DFT results

RbHS [R3m], in the CsHS lattice
functional: TPSS
calculated Eg: 3.25 eV

Y2O2Te [P-3m1]
functional: DD-PBE0
calculated Eg: 1.61 eV

Ru₄Cu₃NiP₄ [P4̄3m]
functional: r²SCAN
calculated Eg: 0.00 eV

Rb₂NaAsBr₂Cl₄ [I4/mmm]
functional: HSE06
calculated Eg: 3.64 eV

Al6P5As [P-4m2], +1.6% uniaxial strain along [001]
functional: HSE06
calculated Eg: 2.07 eV

wurtzite-stannite Cu₂ZnSiSe₄
functional: DD-RSH-CAM
calculated Eg: 2.17 eV
observed: band gap 2.2 eV (wurtz-stannite, 300 K, indirect)

zinc blende BeSe, +1.6% (110) biaxial strain, out-of-plane dimension fixed
functional: DD-RSH-CAM
calculated Eg: 3.91 eV
observed: unstrained BeSe (F-43m): band gap 4.2 eV

La2NiZn [Amm2], at 4.5 GPa
functional: HSE06
calculated Eg: 0.00 eV